First-principles data

Formula & Symmetry & Case & Theory & Remark & Result \\
\hline
lead hafnium titanium oxide Pb$_{2}$HfTiO$_{6}$ & P4mm & at p = 10 GPa & SevenNet-0 (machine-learned potential) & - & volume per atom 12.9 Å3/atom \\
CuZnNI & R3m & - & SevenNet-0 (machine-learned potential) & without LO-TO splitting & top zone-centre optical mode 348 cm⁻¹ \\
tungsten molybdenum silicide W$_{2}$MoSi$_{6}$ & C222 & - & PBEsol & - & distance from Si to its farthest first-shell neighbor 2.672 Å \\
manganese cobalt sulfide Mn$_{3}$Co$_{3}$S$_{8}$ & R$\bar{3}$m & (0001) biaxial strain, ε = -1.2% & PBE & - & strain perpendicular to the (0001) plane 0.896 % \\